As measured, SnS2 (P-3m1) has an electron affinity of 4.16 eV (single crystal, 300 K, slight surface contamination, possible band bending, XPS and IPES).
Task: estimate the r2SCAN meta-GGA result for stannic sulfide (110) (space group I-42d) (10.1-Å-thick slab).
Answer: electron affinity 4.80 eV

Q: What does DFT (PBEsol) give for a Bi dopant on an As site in CaIn2As2O7 (space group R32) (1-in-6 replacement)?
A: The avg. dopant–NN distance (3 neighbors) is 2.179 Å and the ΔV_atom/V_atom is -3.130 %.